crystal	space group	system	method	d_min(Ta–N) at peak stress (neighbor pairs of the unstrained lattice) [angstrom]	longest Ta-N distance at maximum stress among pairs that are neighbours in the undeformed lattice [angstrom]
TaN	P-6m2	structure type WC, shear plane (0001), shear direction [1-100], constant 4 GPa confining pressure, otherwise relaxed, stress and strain zeroed after hydrostatic loading	r2SCAN	2.11	2.53